Simulation summary

r2SCAN meta-GGA predicts that Cu substituting for Si at the (211) twin boundary in C11b WSi2 (substituting for Si 2.5 Å from the boundary plane, one solute atom per 0.85 nm²) (remark: not checked against measurements) has an impurity segregation energy with respect to a substitutional lattice site in bulk WSi2 (negative if bound) of -0.15 eV.